Simulation summary

Calculations on an individual palladium atom adsorbed on Si(111) whose outermost atoms are each terminated by one hydrogen atom with r2SCAN+rVV10 (remark: it lies within the top layers, so is no ordinary adatom) yield a shortest adatom–Si bond length at the global-minimum site of 2.38 Å, a perpendicular height over the clean surface's highest atom, in the most favorable site of -1.32 Å and a magnitude of the adatom's Hirshfeld magnetic moment (spin only) at the lowest-energy site of 0.00 μB.